Calculated properties

We ran DFT (LDA) on the (100) surface plane of Ti-Al compound Ti2Al5 in C2/m, monoclinic (17.0 Å film) and found that its work function Φ is 3.97 eV.
We ran PET-OMat-S (machine-learned potential) on K-site Ba (next to 4 K, 3 Mg and 4 Sn) in ordered K2Mg0.5Cd0.5Sn in P-6m2, hexagonal (1 in 16) and found that its ΔE_sub is -0.55 eV.
We ran DFT-r2SCAN on Ag2SiSTe2 in Cmc21, orthorhombic and found that its reciprocal of the direction-averaged inverse hole effective mass is 0.682 mₑ.
We ran HSE12 on AgGa2AsSe2 in I-4m2, tetragonal and found that its theoretical direct band gap is 1.183 eV.